Computed values

compound  space group  system  theory  remark  work function [eV]
(101)-oriented Na₂Au surface  I4/mcm  t_film = 4.3 Å  r2SCAN+SOC  -  2.78
NaAlGe  P4/nmm  (100) surface, 10.4 Å film  r2SCAN  -  3.52
NbSSe  -  nanosheet  PBEsol  -  5.82
FeNiF4  Cmmm  (010) surface, 6.7 Å film  PBEsol  -  5.46
(100)-oriented ordered TaAs₀.₅P₀.₅ surface  Imm2  t_film = 10.1 Å  PBEsol  -  4.73
(100)-oriented PdNiGe₂ surface  Pmn2₁  t_film = 7.0 Å  PBEsol  -  4.61
(010)-oriented MoGeSi surface  P2₁/m  t_film = 3.4 Å  PBE  -  4.50
(112̄0)-oriented Si₂CGe surface  P3m1  t_film = 10.3 Å  LDA  -  4.59
(100)-oriented Co₂NiAl surface  I4/mmm  t_film = 7.0 Å  LDA  -  4.92
CdH2  Fm-3m  (111) surface, 14.6 Å film  r2SCAN  doubtful: the cells may differ in a second way, such as a distortion that only some of them made, so their differences needn't come from the stated change  4.00
(110)-oriented BaHg surface  Pm3̄m  t_film = 8.7 Å  PBE  -  2.52
(110)-oriented LiPd₂Sb surface  Fm3̄m  t_film = 11.3 Å  PBE  -  4.21
HfTiVN3  Imm2  (010) surface, 4.4 Å film  optB88-vdW  -  2.92
(010)-oriented ordered Mo₀.₇₅W₀.₂₅Si₂ surface  Immm  t_film = 3.9 Å  WC  -  4.63
GaSe  -  I substituting for Se in a sheet, 1 in 18  PBEsol  doubtful  3.88
tetragonal Fe2As  P4/nmm  (100) surface, 9.2 Å film  LDA  -  4.70